Calculated properties

interstitial O in the GeO2/Ge(001) interface region, 1.2 Å from interface 1 into the Ge, q = 0: bonded to 2 Ge, q = -2: bonded to 2 Ge; HISS (remark: one site in one model; shallow levels aren't counted); single stable charge state over the full range of EF in the Ge gap: 0.00 e